{"formula": "ordered Mg₀.₂Hg₀.₈S", "sg": "I-4m2", "xc": "r2SCAN+rVV10 and r2SCAN", "polaron effective mass m_p* (holes) [m_e]": 0.83}
{"formula": "Cu₄HfS₄", "sg": "I-42m", "xc": "r²SCAN", "polaron effective mass m_p* (holes) [m_e]": 2.7}
{"formula": "Sm₂ReO₅", "sg": "P4/n", "xc": "r²SCAN", "polaron effective mass m_p* (holes) [m_e]": 6.4}
{"formula": "FeGa₃", "sg": "P4₂/mnm", "xc": "r²SCAN", "polaron effective mass m_p* (holes) [m_e]": 1.7}
{"formula": "Zr₂Pt₂GaBi", "sg": "I-42d", "xc": "r²SCAN", "polaron effective mass m_p* (holes) [m_e]": 1.2}
{"formula": "MgGaAlO₄", "sg": "P4₁22", "xc": "r²SCAN", "polaron effective mass m_p* (holes) [m_e]": 10}
{"formula": "AgInTe₂", "sg": "Pna2₁", "xc": "r2SCAN+rVV10 and r2SCAN", "polaron effective mass m_p* (holes) [m_e]": 0.41}
{"formula": "Zn₃V₂O₈", "sg": "Cmce", "xc": "r²SCAN", "polaron effective mass m_p* (holes) [m_e]": 3.7}
{"formula": "Li3BS3", "sg": "Pnma", "xc": "r²SCAN", "polaron effective mass m_p* (holes) [m_e]": 3.2}
{"formula": "half-Heusler TiNiSn", "xc": "r²SCAN", "polaron effective mass m_p* (holes) [m_e]": 1.3}
{"formula": "SrZnHf₂N₄", "sg": "Cmcm", "xc": "r²SCAN", "polaron effective mass m_p* (holes) [m_e]": 0.98}
{"formula": "ZnTeO₄", "sg": "Pbcn", "xc": "r²SCAN", "polaron effective mass m_p* (holes) [m_e]": 3.9}
{"formula": "spinel MgRh2O4", "sg": "Fd-3m", "xc": "r²SCAN", "polaron effective mass m_p* (holes) [m_e]": 6.5}
{"formula": "ordered Ga₀.₂₅Al₀.₇₅N", "sg": "Pmn2₁", "xc": "r²SCAN", "polaron effective mass m_p* (holes) [m_e]": 2.2}
{"formula": "Sr₅Si₂N₆", "sg": "C2/c", "xc": "r²SCAN", "polaron effective mass m_p* (holes) [m_e]": 3.9}
{"formula": "CuAl₃As₂Se₂", "sg": "P-4m2", "xc": "r²SCAN", "polaron effective mass m_p* (holes) [m_e]": 0.99}